compound; symmetry; case; method; remark; result
BiGaTeO₆; P3̄1c, No. 163; -; r2SCAN; without LO-TO splitting; highest optical phonon frequency at Γ 721 1/cm
Ba₂MgS₃; Pnma, No. 62; hole-type charge carriers; HSE06+SOC; -; "S (900 K, doping 1e+18 cm⁻³) 718 μV K⁻¹; S (900 K, doping 1e+19 cm⁻³) 519 μV K⁻¹; S (900 K, doping 1e+20 cm⁻³) 324 μV K⁻¹; S (900 K, doping 1e+21 cm⁻³) 148 μV K⁻¹"
ordered ZnSe₀.₈S₀.₂; P3m1, No. 156; evaluated at temperature T = 300 K; r2SCAN; -; "third- to second-order force ratio F3/F2 in percent at classical thermal displacements 22; percentage contribution of four-phonon processes to the scattering of heat-carrying phonons 13"
Al₄CON₂; I4̄2m, No. 121; evaluated at temperature T = 600 K; r2SCAN; -; "heat-carrier mean free path (median) 27 nm; median phonon group velocity (heat-carrying modes) 5.7 km/s; κ-weighted median phonon relaxation time 4.5 ps"